HCOOH* → COOH* + H* step on the (10$\bar{1}$5) facet of Ru precovered with 1.2 DMBD per nm², 1.69 nm² cell, dmbd: 2,3-dimethylbutadiene
functional: RPBE//rev-vdW-DF2
remark: any barrier to entering the layer is left out
transition-state energy referenced to the vapour-phase reactant: -0.10 eV